First-principles data

* CuAu-ordered GaP0.5As0.5, under biaxial strain of +0.75% in the (001) plane: PBE+D3 mean atomic volume 22.3 Å³/atom